Computed values

We ran r2SCAN with half a core hole on an O atom (neighbours Ga at 1.84 Å (which has 4 O), Ga at 1.90 Å (5 O), Ga at 2.01 Å (5 O)) in amorphous Ga2O3 (defect-free, quenched sample 7, 1 eV broadening, energy scale calibrated to ZnO's measured peak) (remark: such values missed their lab check; a learned potential made the glass) and found that its X-ray absorption onset E_onset at the O K edge (0.25 Mb criterion) is 532.30 eV, its normalized first moment of the O K-edge XAS spectrum over 528–548 eV is 539.58 eV, its position of the 1st of 4 absorption peaks at the O K edge is 533.8 eV, its position of the 2nd of 4 oxygen K-edge absorption peaks is 536.8 eV, its position of the 3rd of 4 oxygen K-edge X-ray absorption peaks is 540.1 eV and its location of the 4th of 4 maxima in the O K-edge absorption cross-section is 544.6 eV.
When an O atom (bonded to 1 In, 2 Ga and 1 Zn; 2.62 Å from the defect) at an O vacancy holding one H (charge -1; as H on metal; the missing O was bonded to 1 In, 1 Ga and 2 Zn; nearest metals Ga at 1.7 Å, Zn at 1.9 Å, In at 2.1 Å, Zn at 2.2 Å and Zn at 3.4 Å) in melt-quenched amorphous InGaZnO₄ (quench rate 270 K/ps) is calculated with r²SCAN (remark: such values missed their lab check; a learned potential made the glass; metals trap two of the electrons, and in HSE06 such forms are almost never as stable as charge +1), the NQCC C_Q for ¹⁷O is -2.85 MHz and the quadrupole asymmetry parameter η is 0.47.
We ran RPBE ΔSCF on r2SCAN+rVV10 geometries on a C atom (bonded to H and 2 C, and to Ru of the surface; one of 4 alike) of intact adsorbed MgCp2 on bare RuAl(110) (coverage 1.00 per nm²) (remark: not checked against measurements; partly dissociated, with a bond stretched by over 18%; at best metastable, as a reacted form is lower) and found that its core-level C 1s binding-energy shift (relative to C bonded to H, 2 C and Mg in gaseous MgCp2, after adding the adsorbate-free surface's work function) is -1.35 eV.
When the process HF + Sn(OH)₃(OSiF₃) → SiF₄ + Sn(OH)₄ in the aqueous phase (non-ionized species at 1 mol·L⁻¹ in pure water, solvent not modeled explicitly) is calculated with ωB97M-V/SMD//B3LYP-D4 (remark: checked against only a few measurements; the continuum hydrates HF too weakly), the Δ_rG(25 °C) is -10.5 kJ/mol and the electronic energy of reaction is 2.0 kJ/mol.